First-principles data

When a copper atom occupying a silicon lattice site in 3C-silicon carbide (space group No. 216) (3C polytype, charge -1, spin 1, about C3v symmetry, nucleus: C with 4 Si at 1.87 to 1.90 Å, 4.8 Å from the atom with the most spin, mean of 3 alike) is calculated with r2SCAN on HSE06 geometries (remark: in a test radical the isotropic part was over 25% off the all-electron value), the A$_{iso}$(¹³C) is 3.07 MHz and the dipolar part of the ¹³C hyperfine interaction, (A∥ − A$_{iso}$)/2 is 1.13 MHz.
We ran hybrid DFT (HSE06) on Be on C's site in C (space group Fd-3m) (charge 0, spin 1, about Cs symmetry, nucleus: C with 4 C at 1.50 to 1.55 Å, 1.5 Å from the atom with the most spin, mean of 2 alike, the lower in isotropic coupling's size of 2 such) and found that its A$_{iso}$(¹³C) is -4.18 MHz, its dipolar part of the ¹³C hyperfine interaction, (A∥ − A$_{iso}$)/2 is 1.73 MHz, its net spin within the atom's Voronoi cell is 0.015 electrons, its s-orbital spin population in the atom's PAW sphere is -0.001 electrons and its local p-channel spin population (PAW-sphere projection) is 0.007 electrons.